With vdW-DF2, we obtain for FeCr2O4 (Fd-3m) a net magnetic moment μ of 0.29 μB per atom. Experiment gives it a saturation moment per atom of 0.11 μB (spinel).
With r2SCAN0, we obtain for MgO (Fm-3m) a calculated direct gap E_g^dir of 8.11 eV. Experimentally, it has a band gap of 7.8 eV (direct).
With LAK, we obtain for rhombohedral Cr2S3O12 (R-3, no. 148) (remark: in its own antiferromagnetic order) a net magnetic moment μ of 0.00 μB per atom.
With DFT-r2SCAN, we obtain for CsCl-type AgMg a cohesive energy of 2.51 eV per atom.
Calculations on orthorhombic ZnSb (Pbca, no. 61) (r²SCAN-relaxed geometry) with G0W0 from HSE06 yield a calculated E_gap of 0.65 eV. In experiments on it, the band gap is 0.56 eV (orthorhombic, 0 K).
Calculations on zincblende AlAs with r2SCAN+rVV10 yield a total (electronic + ionic) dielectric constant of 10.2. As measured, AlAs (F-43m) has a static permittivity of 10.1 (zincblende, 298 K).
Calculations on spinel Sn3N4 (Fd-3m, no. 227) with DFT (LDA) yield a K_0 of 189 GPa. In the lab, it shows a bulk modulus of 149 GPa (γ, spinel, equation of state).
With vdW-DF-cx, we obtain for hcp Y (P63/mmc) a unit-cell parameter a of 3.610 Å and a c lattice constant of 5.585 Å. Experimentally, Y (P63/mmc) has a = 3.65, c = 5.73 Å (hcp, 298 K).